Y2Sc3N5(100) (C2/m), film 9.5 angstroms in thickness
functional: PET-MAD-S 1.6 (machine-learned potential)
surface energy: 3.14 J/m2

ordered NbWS0.5Se3.5 (Pm), Sb-for-Se substitution (Sb_Se) (site 7 of 7), 14.3% Sb doping
functional: r2SCAN+D3(BJ)
density of states within about 0.4 eV of the Fermi level: 0.339 states/eV per atom

ScInAlN3 (P3m1), neutral N vacancy (V_N) (next to 3 Al and 3 Sc), cell size N_atoms = 24
functional: DFT-PBEsol
mean outward shift of the defect site's first shell of neighbours: 0.053 Å
largest shift of a host atom: 0.077 Å

CrPtTe2 (P-3m1), (11-20) surface, 6.2 Å film
functional: DFT (LDA)
remark: doubtful: it includes the strain energy of another functional's geometry
surface energy: 0.69 J/m2